First-principles data

amorphous HfO2 surface with an OH density of 6.7 nm⁻², reaction [C2H5S2]* + HfCl4 → Cl* + [C2H5S2]HfCl3 at a full inhibitor layer of 1,2-ethanedithiol (bound by ethanedithiol + OH* → C2H5S2* + H2O; 3.3 per nm²), 1.19 nm² supercell by ωB97M-V//r²SCAN+rVV10 (remark: not checked against measurements; an unconfirmed saddle; one patch of a glass that a learned potential made) -> transition-state energy referenced to the reactants at infinite separation -0.79 eV, ΔE‡ (from the adsorbed state) 0.47 eV
amorphous SiO2 surface with an OH density of 4.1 nm⁻², reaction Co(CO)3(NO) → Co(CO)2(NO)* + CO at a full inhibitor layer of (dimethylamino)trimethylsilane (bound by SiMe3(NMe2) + H* → SiC3H9* + C2H7N; 2.8 per nm²), 1.45 nm² supercell by r²SCAN+rVV10 (remark: not checked against measurements; one patch of a glass that a learned potential made; the slab has a lower form) -> transition-state energy referenced to the reactants at infinite separation 1.24 eV, ΔE‡ (from the adsorbed state) 1.71 eV, change in transition-state energy on inhibition, inhibited minus uninhibited, most favourable site on each surface 0.35 eV, energy of the adsorbed products relative to the separated reactants 1.18 eV, ΔE, separated reactants → separated products 1.30 eV
pristine W(110), reaction MoO2(acac)2 → C10H13MoO6* + H* (by C-H scission; MoO2(acac)2 = bis(acetylacetonato)dioxomolybdenum) at a full inhibitor layer of aniline (bound by aniline → C6H6N* + ½ H2; 2.7 per nm²), 10 Pa gas pressure, 1.48 nm² cell by transition-state theory on rev-vdW-DF2//r²SCAN+rVV10 (remark: not checked against measurements; a product has no bond to the surface, and might desorb; assumes that the H is carried off; with estimated vibrations) -> log10(r_net / s⁻¹) per site at 150 °C, competing reactions neglected -10.5, log10(r_net / s⁻¹) per site at 250 °C, competing reactions neglected -6.0, log10(r_net / s⁻¹) per site at 350 °C, competing reactions neglected -3.0
clean TiN(100), tricarbonyl(trimethylenemethane)ruthenium adsorbed on a full inhibitor layer of pinacolborane (bound by HBpin → HBpin*; 2.2 per nm²), less one molecule per cell,, 1.78 nm² supercell by transition-state theory on rev-vdW-DF2//r²SCAN+rVV10 (remark: not checked against measurements; its electronic state is in doubt; the inhibitors move aside, over an unknown barrier; with estimated vibrations) -> activation energy of non-dissociative desorption at 250 °C (Arrhenius) 1.00 eV, lg(k_des/s⁻¹), molecular desorption, T = 150 °C 7.4, lg(k_des/s⁻¹), molecular desorption, T = 250 °C 9.7, lg(k_des/s⁻¹), molecular desorption, T = 350 °C 11.2